First-principles data

## Ba3Sn4Bi intermetallic in I4/mcm
r2SCAN+rVV10 results
calculated E_g: 0.00 eV